optB88-vdW run on Hf₃SSe₅ (space group R3), 2D slab, 1 layer finished: conduction-band effective mass = 0.36 mₑ
PBE+D3(BJ) run on ZrHfS₄ (space group C2/m), 2D slab, 1 layer (remark: doubtful) finished: conduction-band effective mass = 0.47 mₑ
r²SCAN+rVV10 run on In2SeS (space group R3m) finished: conduction-band effective mass = 0.13 mₑ
RPBE+D3 run on Cd₂TeS (space group P4̄m2) finished: conduction-band effective mass = 0.09 mₑ
rSCAN run on Ca4BiSbO (space group Cmcm) finished: conduction-band effective mass = 0.23 mₑ
rev-vdW-DF2 run on 2H-MoTe₂, 2D slab, 2 layers finished: conduction-band effective mass = 0.54 mₑ
DFT-PBEsol run on SiGe5C6 (space group P31m) finished: conduction-band effective mass = 0.33 mₑ
PBE+rVV10L run on BiSbTe₃ (space group R3m), 2D slab, 2 layers finished: conduction-band effective mass = 0.08 mₑ
PBE+D3 run on SnZnO₃ (space group C2/m) finished: conduction-band effective mass = 0.19 mₑ
r²SCAN+D3(BJ) run on InTe (space group R3m), 2D slab, 3 layers finished: conduction-band effective mass = 0.31 mₑ
DFT-PBE run on SnHfGe₂O₈ (space group C222) finished: conduction-band effective mass = 0.33 mₑ
DFT-PBEsol run on InAlS3 (space group R3c) finished: conduction-band effective mass = 0.14 mₑ